Computed values

Within r²SCAN, Cu8ZrMg3 (P3m1) is found to have a volume of 14.2 A^3/atom.

Ni2SrGe (P6_3/mmc) was studied in r²SCAN, where its volume equals 19.0 A^3/atom.